## NH₃-facilitated water attack on cluster-modeled In₂O₃ (In(OH)₂(H₂O)-OIn(OH)₂(H₂O)) with In-O bond rupture in an aqueous medium, 3 further explicit waters, etchant at 1 mol/L, hydrolysis
ωB97M-V/SMD//B3LYP-D4 results
remark: this method missed its lab check; rough, as its top isn't a saddle; the metal has fewer neighbors than in many solids, so may react far more easily than its film; the metal may hold too few waters; ωB97M-V's barriers on metals are below measured ones; forms with a further bridge, which can be much lower, were left out
continuum solvation part of the Gibbs energy barrier at 25 °C: -22.1 kJ/mol
zero-point part of the Gibbs energy barrier at 25 °C: 5.7 kJ/mol
thermal enthalpy part of the Gibbs energy barrier at 25 °C: -2.3 kJ/mol
entropic (-TΔS) part of the Gibbs energy barrier at 25 °C: 5.0 kJ/mol